Relaxed structures from a DFT study of a free-standing (-111) film of 6 cation layers cut from monoclinic (P21/c) ZrO2; with 2 H2O taken up on each face, doped with 2 Al for Zr and 1 O vacancy per 44 Å² cell

They can include metastable forms, forms that only their symmetry keeps from distorting, and reference structures, such as a clean host or a free molecule. Many lattices were held, and may come from another functional. Learned potentials proposed many of the starting structures, and made any amorphous part.

A film (2 Al, 8 H, 51 O and 22 Zr atoms), relaxed in r2SCAN+rVV10:
83
Lattice="6.7597 0 0 3.2553 6.5656 0 0 0 34.6" pbc="T T F"
H 1.59 0.927 7.012
H 5.051 0.284 7.141
O 4.859 1.227 7.245
H 3.852 1.29 7.21
O 2.251 1.358 7.562
H 1.77 3.499 7.809
O 8.571 4.373 8.236
O 5.608 3.673 8.803
O 0.202 0.126 8.947
Zr 3.681 4.569 9.347
Zr 5.449 1.631 9.446
O 3.479 2.526 9.52
O 4.061 0.008 9.57
Zr 2.109 0.958 9.624
Zr 7.112 4.58 9.92
O 7.411 2.381 10.235
O 5.192 5.524 10.506
O 2.346 4.723 10.832
O 5.242 1.878 11.487
O 2.394 1.198 11.885
O 6.929 4.332 12.059
Zr 7.179 2.102 12.389
O 0.222 0.071 12.613
Zr 5.427 5.752 12.688
O 4.119 4.158 12.904
Zr 8.913 5.071 12.852
Zr 3.921 2.13 13.071
O 7.408 6.478 13.434
O 1.925 3.062 13.613
O 5.872 2.281 13.978
O 5.226 6.115 14.699
O 9.17 5.332 15.061
O 3.687 1.904 15.232
Zr 7.181 6.255 15.589
O 6.981 4.218 15.733
Zr 2.181 3.313 15.831
Zr 5.67 2.645 15.991
O 0.865 1.746 16.101
Zr 3.913 6.28 16.277
O 4.168 4.059 16.592
O 5.434 0.636 16.793
O 5.876 6.417 17.177
O 1.979 3.697 17.835
O 5.919 2.908 18.226
O 3.687 6.052 18.424
Zr 3.939 3.838 18.737
O 3.734 1.804 18.928
Zr 5.684 0.9 19.038
Zr 2.42 0.236 19.184
O 7.627 5.898 19.282
Zr 7.434 3.858 19.419
O 0.907 1.643 19.768
O 5.454 4.778 19.953
O 2.619 4.019 20.3
O 5.5 1.231 21.066
O 2.655 0.527 21.416
O 7.207 3.589 21.572
Zr 7.438 1.409 21.914
O 3.762 5.942 22.024
Zr 5.674 5.012 22.149
Zr 2.418 4.369 22.316
O 4.348 3.443 22.368
Zr 4.178 1.413 22.685
O 7.581 5.746 22.873
O 2.221 2.358 23.212
O 6.127 1.625 23.574
O 2.698 5.08 24.305
O 5.516 5.084 24.254
O 3.777 0.991 24.755
Zr 7.491 5.484 25.041
Al 2.41 2.213 25.074
Al 6.578 2.026 25.217
O 7.666 3.405 25.221
O 1.175 0.913 25.569
Zr 4.083 5.413 25.663
O 3.466 3.316 26.09
H 4.244 2.792 26.429
O 8.932 6.012 26.613
O 5.638 2.134 26.718
O 5.996 5.276 26.744
H 5.592 0.345 26.988
H 6.059 2.808 27.266
H 6.259 5.65 27.588

A film (2 Al, 8 H, 51 O and 22 Zr atoms), relaxed in r2SCAN+rVV10:
83
Lattice="6.7597 0 0 3.2553 6.5656 0 0 0 34.4" pbc="T T F"
H 1.62 0.874 6.987
H 5.081 0.23 7.128
H 3.881 1.237 7.186
O 4.888 1.174 7.223
O 2.281 1.306 7.536
H 1.794 3.463 7.776
O 8.599 4.335 8.208
O 5.636 3.63 8.778
O 0.229 0.083 8.924
Zr 3.709 4.525 9.321
Zr 5.477 1.587 9.421
O 3.506 2.483 9.494
O 7.344 6.53 9.55
Zr 2.137 0.915 9.599
Zr 7.141 4.536 9.894
O 7.439 2.338 10.209
O 5.219 5.48 10.479
O 2.374 4.678 10.805
O 5.269 1.834 11.462
O 2.421 1.154 11.858
O 6.957 4.287 12.033
Zr 7.206 2.057 12.364
O 0.249 0.027 12.59
Zr 5.456 5.707 12.657
Zr 8.942 5.024 12.825
O 4.146 4.113 12.873
Zr 3.947 2.087 13.045
O 7.436 6.434 13.404
O 1.952 3.016 13.586
O 5.898 2.24 13.95
O 5.255 6.064 14.668
O 9.198 5.283 15.033
O 3.713 1.859 15.203
Zr 7.209 6.209 15.555
O 7.009 4.173 15.709
Zr 2.208 3.265 15.811
Zr 5.696 2.604 15.962
O 0.891 1.699 16.071
Zr 3.943 6.23 16.242
O 4.194 4.012 16.57
O 5.461 0.591 16.757
O 5.902 6.377 17.139
O 2.005 3.641 17.814
O 5.949 2.857 18.198
O 3.716 6.007 18.388
Zr 3.963 3.787 18.725
O 3.762 1.755 18.906
Zr 5.716 0.85 18.976
Zr 2.449 0.177 19.146
O 7.658 5.846 19.216
Zr 7.457 3.816 19.399
O 0.937 1.591 19.757
O 5.479 4.739 19.917
O 2.637 3.973 20.284
O 5.516 1.143 21.006
O 2.715 0.406 21.377
O 7.231 3.597 21.56
Zr 0.687 1.335 21.885
O 3.766 5.888 22.058
O 4.425 3.379 22.224
Zr 5.725 4.972 22.17
Zr 2.436 4.339 22.308
Zr 4.213 1.388 22.573
O 2.188 2.257 23.087
O 7.722 5.723 23.078
O 6.139 1.564 23.501
O 5.503 5.494 24.172
O 3.137 4.25 24.288
O 3.95 1.222 24.79
Al 7.204 5.732 24.968
Al 5.854 1.295 25.244
Zr 2.355 2.539 25.18
O 7.48 3.893 25.236
O 0.937 1.088 25.63
Zr 4.042 5.467 25.603
H 6.71 3.553 25.741
O 8.853 6.168 25.725
O 6.05 5.703 26.53
O 5.639 2.486 26.578
O 3.408 3.671 26.732
H 4.248 3.17 26.933
H 6.28 2.318 27.273
H 6.421 5.684 27.412

A film (2 Al, 8 H, 51 O and 22 Zr atoms), relaxed in r2SCAN+rVV10:
83
Lattice="6.7597 0 0 3.2553 6.5656 0 0 0 34.6" pbc="T T F"
H 1.647 0.953 6.982
H 5.107 0.301 7.115
O 4.917 1.245 7.216
H 3.91 1.311 7.18
O 2.309 1.383 7.532
H 1.829 3.519 7.775
O 8.631 4.393 8.205
O 5.668 3.692 8.773
O 0.262 0.146 8.916
Zr 3.74 4.588 9.316
Zr 5.509 1.649 9.416
O 4.119 0.027 9.537
O 3.539 2.546 9.494
Zr 2.169 0.978 9.593
Zr 7.172 4.599 9.888
O 7.471 2.4 10.206
O 5.251 5.543 10.474
O 2.404 4.747 10.799
O 5.302 1.89 11.458
O 2.452 1.214 11.855
O 6.989 4.349 12.027
Zr 7.238 2.119 12.36
O 0.282 0.089 12.593
Zr 5.487 5.768 12.654
Zr 8.973 5.084 12.821
O 4.176 4.173 12.86
Zr 3.979 2.148 13.041
O 7.468 6.494 13.404
O 1.984 3.077 13.583
O 5.929 2.31 13.946
O 5.289 6.11 14.667
O 9.231 5.339 15.033
O 3.745 1.918 15.199
Zr 7.241 6.266 15.554
O 7.044 4.232 15.722
Zr 2.241 3.323 15.812
Zr 5.729 2.66 15.961
O 0.921 1.755 16.057
Zr 3.976 6.287 16.241
O 4.227 4.067 16.575
O 5.494 0.649 16.755
O 5.932 6.448 17.136
O 2.042 3.678 17.821
O 5.982 2.908 18.201
O 3.749 6.058 18.385
Zr 3.996 3.838 18.73
O 3.796 1.809 18.925
Zr 5.748 0.9 18.976
Zr 2.482 0.228 19.148
O 7.687 5.894 19.2
Zr 7.491 3.867 19.404
O 0.969 1.639 19.762
O 5.513 4.792 19.919
O 2.669 4.043 20.292
O 5.55 1.17 21.008
O 2.747 0.45 21.383
O 7.267 3.639 21.56
Zr 0.711 1.376 21.889
O 3.805 5.93 22.085
O 4.46 3.418 22.213
Zr 5.766 5.014 22.172
Zr 2.48 4.38 22.319
Zr 4.247 1.428 22.578
O 2.212 2.311 23.092
O 7.776 5.759 23.079
O 6.157 1.61 23.496
O 5.556 5.561 24.16
O 3.231 4.259 24.325
O 3.954 1.236 24.79
Al 7.248 5.784 24.978
Zr 2.363 2.572 25.169
Al 5.869 1.371 25.254
O 7.538 3.959 25.266
O 0.972 1.123 25.566
Zr 4.101 5.553 25.583
O 8.898 6.232 25.727
H 6.752 3.577 25.767
O 5.742 2.651 26.45
O 6.068 5.78 26.567
H 4.887 2.944 26.796
O 3.356 3.763 26.818
H 6.417 5.317 27.331
H 2.852 3.935 27.618

A film (2 Al, 8 H, 51 O and 22 Zr atoms), relaxed in r2SCAN+rVV10:
83
Lattice="6.7597 0 0 3.2553 6.5656 0 0 0 34.4" pbc="T T F"
H 1.633 0.919 7
H 5.092 0.261 7.124
O 4.905 1.204 7.229
H 3.898 1.273 7.195
O 2.295 1.348 7.55
H 1.822 3.465 7.794
O 8.622 4.34 8.221
O 5.657 3.641 8.79
O 0.252 0.097 8.93
Zr 3.729 4.539 9.332
Zr 5.498 1.6 9.432
O 3.529 2.497 9.517
O 7.362 6.543 9.545
Zr 2.159 0.929 9.609
Zr 7.162 4.55 9.903
O 7.46 2.35 10.223
O 5.241 5.495 10.489
O 2.392 4.704 10.815
O 5.292 1.831 11.475
O 2.442 1.161 11.871
O 6.979 4.298 12.042
Zr 7.227 2.067 12.377
O 0.272 0.038 12.618
Zr 5.477 5.715 12.669
Zr 8.963 5.031 12.838
O 4.165 4.12 12.868
Zr 3.968 2.096 13.058
O 7.458 6.441 13.422
O 1.974 3.025 13.599
O 5.917 2.265 13.962
O 5.28 6.045 14.685
O 9.221 5.281 15.051
O 3.735 1.863 15.215
Zr 7.231 6.21 15.571
Zr 2.23 3.266 15.832
O 7.035 4.177 15.751
Zr 5.719 2.604 15.978
O 0.909 1.696 16.066
Zr 3.967 6.23 16.259
O 4.217 4.009 16.596
O 5.484 0.593 16.772
O 5.921 6.401 17.152
O 2.034 3.608 17.843
O 5.972 2.846 18.222
O 3.74 5.998 18.402
Zr 3.986 3.777 18.752
Zr 5.741 0.839 18.996
O 3.789 1.749 18.959
Zr 2.474 0.164 19.165
O 7.676 5.832 19.207
Zr 7.48 3.807 19.427
O 0.964 1.577 19.782
O 5.503 4.731 19.941
O 2.658 3.992 20.315
O 5.548 1.094 21.026
O 2.735 0.384 21.407
O 7.254 3.573 21.579
Zr 0.712 1.315 21.908
O 3.804 5.866 22.126
O 4.448 3.349 22.233
Zr 5.752 4.944 22.207
Zr 2.467 4.313 22.345
Zr 4.23 1.359 22.583
O 2.204 2.257 23.124
O 7.764 5.691 23.088
O 6.154 1.552 23.503
O 5.55 5.438 24.216
O 3.218 4.218 24.353
O 3.918 1.112 24.761
Al 7.254 5.732 24.982
Al 5.883 1.327 25.237
Zr 2.425 2.529 25.226
O 7.569 3.909 25.268
O 0.949 1.117 25.672
H 6.729 3.558 25.664
Zr 4.109 5.458 25.656
O 8.9 6.21 25.776
O 5.412 2.819 26.11
O 6.097 5.711 26.593
O 3.15 3.835 26.93
H 5.31 2.845 27.062
H 2.342 4.27 27.237
H 6.358 6.154 27.4

A film (2 Al, 8 H, 51 O and 22 Zr atoms), relaxed in r2SCAN+rVV10:
83
Lattice="6.7597 0 0 3.2553 6.5656 0 0 0 34.4" pbc="T T F"
H 1.585 1.088 6.98
H 5.035 0.389 7.08
O 4.863 1.334 7.197
H 3.858 1.415 7.17
O 2.25 1.507 7.535
H 1.804 3.53 7.787
O 8.593 4.413 8.201
O 5.619 3.728 8.772
O 0.223 0.198 8.895
Zr 3.693 4.635 9.313
Zr 5.465 1.689 9.41
O 4.058 0.071 9.477
O 3.497 2.599 9.538
Zr 2.125 1.025 9.586
Zr 7.127 4.648 9.873
O 7.426 2.444 10.212
O 5.205 5.594 10.462
O 9.104 4.853 10.78
O 5.267 1.853 11.456
O 2.405 1.229 11.853
O 6.946 4.388 12.008
Zr 7.19 2.148 12.356
Zr 5.443 5.79 12.649
O 0.249 0.131 12.689
O 4.111 4.195 12.757
Zr 8.929 5.11 12.814
Zr 3.933 2.182 13.028
O 7.424 6.512 13.428
O 1.939 3.11 13.566
O 5.864 2.452 13.914
O 5.273 5.962 14.685
O 9.182 5.303 15.043
O 3.71 1.924 15.169
Zr 7.196 6.251 15.566
Zr 2.2 3.297 15.823
O 7.605 1.725 15.865
Zr 5.692 2.649 15.947
O 7.027 4.241 15.917
Zr 3.944 6.285 16.223
O 4.187 4.042 16.609
O 5.46 0.647 16.73
O 2.605 0.097 17.103
O 2.057 3.335 17.859
O 5.915 2.762 18.224
O 3.737 6.019 18.347
Zr 3.953 3.717 18.74
O 7.593 5.805 18.884
Zr 5.733 0.789 18.97
Zr 2.439 0.154 19.151
O 3.807 1.736 19.415
Zr 7.477 3.84 19.42
O 0.917 1.564 19.912
O 5.467 4.708 19.851
O 2.625 4.182 20.192
O 5.591 0.585 20.993
O 2.619 0.032 21.428
O 7.352 4.093 21.508
Al 5.676 4.744 21.792
O 4.368 3.432 21.872
Zr 0.683 1.009 21.98
Al 2.488 4.114 21.992
Zr 4.157 1.467 22.126
O 3.563 5.645 22.484
O 2.241 2.324 22.57
O 5.971 1.908 23.105
O 5.869 4.987 23.596
O 8.875 4.348 23.923
O 3.901 0.814 24.214
O 1.021 0.806 24.413
Zr 3.975 5.286 24.555
Zr 2.321 2.375 24.783
Zr 7.274 5.261 24.972
Zr 5.799 1.696 25.087
O 4.201 3.266 25.085
O 7.255 3.189 25.569
O 9.043 6.242 25.653
O 5.548 5.543 26.171
H 5.555 6.46 26.546
O 2.621 1.609 26.775
H 4.154 1.868 27.256
O 5.152 2.031 27.294
H 1.967 1.893 27.42
H 5.229 2.992 27.383

A film (2 Al, 8 H, 51 O and 22 Zr atoms), relaxed in r2SCAN+rVV10:
83
Lattice="6.7597 0 0 3.2553 6.5656 0 0 0 34.9" pbc="T T F"
H 1.561 1.142 7.011
H 5.01 0.448 7.117
O 4.837 1.393 7.234
H 3.831 1.473 7.205
O 2.225 1.56 7.568
H 8.534 3.596 7.82
O 8.566 4.478 8.236
O 5.593 3.792 8.804
O 0.195 0.259 8.932
Zr 3.667 4.697 9.346
Zr 5.438 1.753 9.444
O 4.034 0.133 9.516
Zr 2.098 1.087 9.62
O 3.47 2.66 9.567
Zr 7.101 4.71 9.908
O 7.4 2.506 10.245
O 5.179 5.655 10.496
O 9.079 4.909 10.816
O 5.24 1.924 11.49
O 2.379 1.293 11.886
O 6.919 4.45 12.044
Zr 7.165 2.211 12.389
O 0.222 0.193 12.71
Zr 5.417 5.854 12.683
O 4.087 4.258 12.802
Zr 8.903 5.174 12.848
Zr 3.907 2.244 13.063
O 4.143 0.011 13.458
O 1.914 3.173 13.601
O 5.84 2.501 13.951
O 5.243 6.046 14.717
O 9.157 5.374 15.076
O 3.683 1.988 15.207
Zr 7.169 6.319 15.599
O 7.583 1.792 15.921
Zr 2.173 3.367 15.856
O 6.997 4.305 15.923
Zr 5.667 2.714 15.981
Zr 3.919 6.349 16.261
O 4.163 4.11 16.637
O 5.433 0.712 16.77
O 2.581 0.132 17.143
O 2.022 3.448 17.889
O 5.902 2.846 18.256
O 3.709 6.087 18.391
Zr 3.928 3.793 18.767
Zr 5.701 0.868 18.998
O 7.572 5.87 18.951
Zr 2.419 0.218 19.195
O 3.774 1.806 19.359
Zr 7.451 3.906 19.468
O 0.896 1.632 19.946
O 5.432 4.766 19.914
O 2.607 4.218 20.248
O 5.549 0.709 21.029
O 2.618 0.116 21.469
O 7.321 4.132 21.564
Al 5.648 4.823 21.842
Zr 0.654 1.101 22.004
O 4.34 3.494 21.98
Al 2.473 4.17 22.042
Zr 4.16 1.524 22.255
O 3.556 5.739 22.512
O 2.219 2.369 22.668
O 5.978 1.921 23.213
O 5.842 5.086 23.646
O 8.854 4.435 23.927
O 3.892 0.874 24.316
O 1.023 0.847 24.621
Zr 3.943 5.347 24.592
Zr 2.277 2.454 24.834
Zr 7.279 5.322 25.003
O 4.131 3.339 25.203
Zr 5.772 1.745 25.27
O 7.25 3.286 25.595
O 9.045 6.233 25.721
O 5.554 5.525 26.29
H 2.393 0.693 26.919
O 2.602 1.65 26.89
H 5.429 4.759 26.869
H 3.589 1.759 27.168
O 5.099 1.912 27.262
H 5.449 1.271 27.889

A film (2 Al, 8 H, 51 O and 22 Zr atoms), relaxed in r2SCAN+rVV10:
83
Lattice="6.7597 0 0 3.2553 6.5656 0 0 0 34.6" pbc="T T F"
H 1.554 1.124 6.983
H 5.002 0.426 7.082
O 4.83 1.371 7.201
H 3.825 1.452 7.174
O 2.218 1.542 7.539
H 1.771 3.566 7.789
O 8.562 4.449 8.205
O 5.588 3.764 8.772
O 0.191 0.234 8.898
Zr 3.662 4.671 9.315
Zr 5.433 1.726 9.413
O 4.027 0.108 9.48
O 3.466 2.635 9.541
Zr 2.093 1.061 9.589
Zr 7.096 4.685 9.875
O 7.395 2.48 10.215
O 5.174 5.629 10.464
O 9.073 4.889 10.782
O 5.237 1.889 11.459
O 2.374 1.264 11.856
O 6.915 4.423 12.011
Zr 7.159 2.183 12.359
O 0.219 0.167 12.692
Zr 5.413 5.825 12.652
O 4.08 4.23 12.76
Zr 8.898 5.146 12.816
Zr 3.902 2.218 13.031
O 7.394 6.548 13.43
O 1.909 3.146 13.569
O 5.833 2.489 13.916
O 5.244 5.997 14.689
O 9.152 5.338 15.045
O 3.681 1.959 15.171
Zr 7.167 6.288 15.57
Zr 2.171 3.332 15.826
O 7.575 1.761 15.867
Zr 5.663 2.685 15.949
O 6.998 4.277 15.921
Zr 3.915 6.321 16.225
O 4.158 4.078 16.611
O 5.431 0.683 16.732
O 2.576 0.136 17.105
O 2.03 3.367 17.862
O 5.885 2.797 18.227
O 3.709 6.054 18.348
Zr 3.925 3.752 18.742
O 7.564 5.841 18.884
Zr 5.706 0.823 18.973
Zr 2.411 0.191 19.154
O 3.781 1.772 19.43
Zr 7.449 3.876 19.423
O 0.887 1.6 19.914
O 5.439 4.745 19.852
O 2.598 4.222 20.191
O 5.567 0.61 20.996
O 2.591 0.067 21.429
O 7.325 4.134 21.509
Al 5.645 4.782 21.791
O 4.341 3.467 21.87
Zr 0.654 1.044 21.988
Al 2.466 4.153 21.991
Zr 4.126 1.501 22.114
O 3.547 5.678 22.486
O 2.214 2.364 22.561
O 5.931 1.939 23.104
O 5.845 5.015 23.595
O 8.865 4.383 23.921
O 3.868 0.857 24.216
O 0.996 0.85 24.392
Zr 3.958 5.332 24.564
Zr 2.293 2.417 24.77
Zr 7.25 5.306 24.964
Zr 5.756 1.771 25.09
O 4.181 3.297 25.126
O 7.22 3.238 25.549
O 9.039 6.274 25.652
O 5.544 5.642 26.153
H 5.505 6.553 26.535
O 2.489 1.697 26.795
H 3.975 1.819 27.225
O 4.993 1.746 27.274
H 1.84 2.072 27.397
H 5.169 0.862 27.617

A film (2 Al, 8 H, 51 O and 22 Zr atoms), relaxed in r2SCAN+rVV10:
83
Lattice="6.7597 0 0 3.2553 6.5656 0 0 0 34.8" pbc="T T F"
H 1.445 1.222 7.021
H 4.862 0.456 7.107
O 4.72 1.405 7.231
H 3.719 1.512 7.214
O 2.102 1.625 7.596
H 8.45 3.524 7.885
O 8.464 4.414 8.296
O 6.851 0.233 8.946
O 5.484 3.729 8.858
Zr 3.536 4.653 9.432
O 3.902 0.092 9.456
Zr 5.335 1.705 9.455
Zr 1.99 1.04 9.627
O 3.357 2.624 9.672
Zr 7 4.683 9.941
O 7.294 2.463 10.305
O 5.074 5.619 10.505
O 8.948 4.963 10.875
O 5.138 1.76 11.505
O 2.264 1.164 11.886
O 6.819 4.446 12.088
Zr 7.047 2.113 12.412
O 3.945 4.223 12.702
Zr 5.322 5.779 12.707
O 0.132 0.151 13.026
Zr 3.769 2.225 13.001
Zr 8.753 5.116 12.986
O 1.781 3.048 13.53
O 4.115 0.059 13.639
O 5.676 2.622 13.893
O 5.333 5.889 14.725
O 9.089 4.844 15.126
O 3.453 2.035 15.211
Al 3.557 0.208 15.464
Al 2.06 3.109 15.685
O 7.475 1.87 15.781
Zr 5.525 2.499 15.888
Zr 3.769 6.129 16.045
O 5.22 0.525 16.346
O 4.462 4.144 16.54
O 2.541 0.046 16.942
O 1.98 3.506 17.495
O 5.927 2.707 18.036
O 3.589 6.011 18.135
Zr 3.909 3.731 18.502
O 3.727 1.727 18.82
Zr 2.371 0.149 18.915
Zr 5.628 0.775 18.877
O 7.563 5.776 18.936
Zr 7.442 3.743 19.132
O 0.893 1.522 19.605
O 5.409 4.691 19.673
O 2.566 4.015 20.037
O 5.479 1.03 20.855
O 2.657 0.345 21.199
O 7.185 3.51 21.312
Zr 0.671 1.281 21.731
Zr 5.683 4.904 21.913
O 3.727 5.824 21.943
O 4.336 3.326 22.066
Zr 2.399 4.235 22.082
Zr 4.148 1.311 22.414
O 7.665 5.636 22.736
O 2.183 2.233 22.904
O 6.083 1.597 23.301
O 5.498 5.182 23.949
O 2.641 4.434 24.276
O 3.92 1.016 24.545
Zr 7.48 5.376 24.867
O 1.096 0.866 25.219
Zr 2.464 2.442 25.17
Zr 5.886 1.77 25.342
O 7.291 3.391 25.27
Zr 4.155 5.392 25.422
O 4.368 3.267 25.848
O 8.987 6.296 25.972
O 6.013 5.607 26.537
H 6.044 6.488 26.956
O 2.337 1.967 27.221
O 6.483 2.138 27.553
H 7.488 2.058 27.584
H 6.309 3.084 27.661
H 2.998 2.388 27.779
